HSE predicts that Hf3As2Se9 (P31m) (carriers: electrons) has a HSE06 electron effective mass along the lightest direction of 0.34 mₑ, a HSE06 conduction-band effective mass in the heavy-mass direction of 33.3 mₑ, an assured DOS mass m$_{d}$* for electrons from HSE06 of 3.04 mₑ, an n-type Fermi surface complexity factor N$_{v}$*K* from HSE06 of 14.6, an assured HSE06 conduction-band complexity factor of 14.6 and a HSE06 minimum direct CB1–CB2 splitting near the CBM of 0.34 eV.
r²SCAN predicts that TbScB$_{4}$ (P6/mmm, no. 191) has a volume of 11 A^3/atom.
GGA-PBEsol gives LiMgZnPS (P3m1, no. 156) a mass density of 3.23 g/cm³ and a formation energy with respect to competing phases of 61 meV atom⁻¹.
r²SCAN predicts that Cu3Ga (Pm-3m) has a computed band gap of 0.0 eV.
r²SCAN predicts that Nb$_{2}$O$_{3}$F$_{3}$ (I2$_{1}$3, no. 199) has a mass density of 3.87 g/cm³, a formation energy with respect to competing phases of -29 meV atom⁻¹, a cohesion energy of 6.14 eV atom⁻¹ and an electronic density of states at the Fermi level N(E$_{F}$) of 0.20 per eV per atom.
G0W0 with spin-orbit coupling gives ZnGa$_{4}$Sb$_{4}$Te (P1, no. 1) a computed band gap of 0.8 eV.
r2SCAN+U predicts that SrCu$_{10}$O$_{6}$ (C2, no. 5) has a volume of 14 A^3/atom.
r²SCAN predicts that spinel MgRh$_{2}$O$_{4}$ has a heat of formation of -1.5 eV atom⁻¹.
r2SCANh, of the electrons alone, at long wavelengths gives YTiTaO$_{6}$ (P312, no. 149) a birefringence Δn of 0.251 and a refraction index of 2.094.
r²SCAN gives In$_{6}$TeO$_{12}$ (R$\bar{3}$, no. 148) a B$_{0}$ of 171 GPa.
r²SCAN gives AgGaAlP$_{5}$ (I$\bar{4}$, no. 82) a rigidity modulus of 47 GPa and a modulus of elasticity in tension of 120 GPa.
r²SCAN gives In$_{6}$SnO$_{7}$(OH)$_{7}$ (P1, no. 1) a volume of 10 A^3/atom.